r2SCAN run on CoF6Pt (space group P-31c, #163) finished: maximum spin magnetic moment on a single atom = 2.678 μ_B
WC run on CsI3Zn (space group C2/m, #12), (110) surface plane, 8.2 Å film (remark: doubtful: it includes the strain energy of another functional's geometry) finished: γ_surf = 0.06 J m⁻²
HSE06 run on BaGe3Sr (space group Cmcm, #63), (100) surface plane, 9.7 Å film finished: WF = 3.07 eV
r²SCAN+rVV10 run on Ca3MgSr (space group Pm-3m, #221), Li(Mg), 1 in 6 finished: energy of substitution = 0.25 eV
PBEsol run on AlCr3Mn2S8 (space group R-3m, #166), neutral S(i), 28-atom cell finished: total magnetization of the cell = 2 μ_B, maximum spin magnetic moment on a single atom = 3.894 μ_B
HISS+SOC run on Bi2PbS4 (space group R-3m, #166) finished: calculated VBM–CBM gap = 0.85 eV
PBEsol run on Cl6Na2PbSr (space group R3, #146) finished: calculated maximum gap around the Fermi energy = 4.298 eV, calculated E_gap (HOMO-LUMO) = 4.298 eV
LDA run on Al2Co3Ni (space group P4/mmm, #123) finished: density of electronic states g(E) within roughly 0.4 eV on either side of the Fermi level = 1.040 states/eV per atom, spin polarization near the Fermi level = -43.03 %, maximum spin magnetic moment on a single atom = 0.816 μ_B
OFR2 run on iridium, Cr(Ir), 1 in 27 (remark: doubtful: it includes the strain energy of another functional's geometry) finished: energy of substitution = -0.99 eV
LDA run on Sc10SbAs7Se2 (space group Pm) finished: density of electronic states g(E) within roughly 0.4 eV on either side of the Fermi level = 0.289 states/eV per atom
r2SCAN run on BCuS2 (space group I-42d, #122), Hg(B), 1 in 10 finished: energy of substitution = 2.07 eV
SevenNet-0 (machine-learned potential) run on BaLaFeO4 (space group I4mm), (100) surface, 7.5 Å film finished: γ_surf = 0.72 J m⁻²
r2SCAN run on GaMgPd2 (space group P4/mmm, #123), neutral V(Ga), 32-atom cell, from the pure elements finished: energy of formation = 1.82 eV
r2SCAN run on HgSe2TeZn2 (space group P3m1, #156) finished: calculated maximum gap around the Fermi energy = 0.425 eV, calculated E_gap (HOMO-LUMO) = 0.425 eV
r²SCAN+D3(BJ) run on AsGaInN (space group R3m, #160), (11-20) surface plane, 5.6 Å film finished: EA = 4.55 eV
PBEsol run on Ca2Ga3Pd4Sb (space group P-4m2, #115), neutral V(Pd) (site 2 of 3), 30-atom cell, from the pure elements finished: energy of formation = 1.31 eV